Computed values

## C16H22Br6F2N2Sn [P-1]
rVV10 results
G<sub>Hill</sub>: 3.53 GPa
VRH-averaged elastic modulus E: 9.70 GPa
Poisson's ratio from the Hill-averaged bulk and shear moduli: 0.374

## ordered YTa<sub>0.5</sub>Nb<sub>0.5</sub>Sn [P-4m2]
HSE06 hybrid DFT results
volume per atom: 23.8 Å^3/atom

## SrPtCd6 [P4/mmm]
r2SCAN meta-GGA results
density of states N(E) averaged over approximately E<sub>F</sub> ± 0.2 eV: 0.468 states/eV per atom

## Pb<sub>3</sub>Ca<sub>2</sub>O<sub>8</sub> [C2/m]
WC results
electron effective mass: 0.34 m₀

## AuCs<sub>2</sub>As [Cmcm], same cell size and shape as Cs<sub>2</sub>AuSb
evGW0@r2SCAN results
calculated electronic band gap: 1.42 eV

## ordered Ba<sub>0.5</sub>Sr<sub>0.5</sub>Sn<sub>2</sub> [P2/m]
r2SCAN meta-GGA results
unit cell dimension a: 5.550 angstrom
b-axis lattice constant: 4.647 angstrom
unit-cell edge length c: 8.031 angstrom
ρ<sub>calc</sub>: 5.611 g cm⁻³
mean nearest-neighbour (NN) spacing: 3.087 angstrom
conventional unit cell angle β: 90.19 deg

## FeBa<sub>3</sub>Sb<sub>2</sub>O<sub>6</sub> [P-3m1]
DFT (PBEsol) results
volume per atom: 16.7 Å^3/atom

## ZnCrO2 [Cmmm]
PBEsol+DMFT results
max. long-lived d moment (PM state): 3.843 Bohr magnetons
largest instantaneous d-electron local moment: 3.900 Bohr magnetons

## AlCo<sub>5</sub>Ti<sub>4</sub> [P4/mmm]
PET-OMat-S (machine-learned potential) results
bulk modulus B: 155 GPa

## C<sub>6</sub>Cl<sub>2</sub>N<sub>2</sub>S<sub>4</sub> [P2<sub>1</sub>/c], under 6 GPa
rVV10 results
calculated electronic band gap: 0.31 eV

## InGeP [P6<sub>3</sub>mc]
DFT (PBEsol) results
formation energy: 0.03 eV/atom

## C<sub>10</sub>H<sub>5</sub>Cl<sub>2</sub>NO<sub>2</sub> [P-1], under 1 GPa
DFT-LDA results
remark: doubtful
direction-averaged hole mass m<sub>h</sub> (harmonic mean): 4.521 m₀

## Nb<sub>2</sub>La<sub>2</sub>C<sub>3</sub> [C2/m]
DFT (PBEsol) results
volume per atom: 17.1 Å^3/atom

## NiAu<sub>7</sub> [I4/mmm]
HSE06 hybrid DFT results
density of states N(E) averaged over approximately E<sub>F</sub> ± 0.2 eV: 0.335 states/eV per atom
G<sub>Hill</sub>: 22.52 GPa
VRH-averaged elastic modulus E: 64.34 GPa
C<sub>11</sub>: 165.4 GPa
C<sub>12</sub>: 139.2 GPa
C<sub>13</sub>: 144.2 GPa

## rock-salt YTe [Fm-3m]
SOGGA11 results
calculated electronic band gap: 0.00 eV
lab value: band gap 0 eV (a metal, no gap)

## VCu [P4/mmm]
HISS results
calculated electronic band gap: 0.00 eV